Calculated properties

[a mean-field microkinetic model on rev-vdW-DF2 (worse than guessing on published processes)] thermal ALD of Ir on Ir(111) using Ir(acac)3 and H₂O, doses: 10 Pa for 2 s then 100 Pa for 10 s, with 5 s purges, acac: acetylacetonate (remark: this model missed its lab check; the model has no sink for the precursor's carbon, so any that stays limits growth; self-limited growth): net number of Ir atoms deposited per unit area per cycle at 300 °C = 0.67 atoms/nm², net number of Ir atoms deposited per unit area per cycle at 400 °C = 0.62 atoms/nm²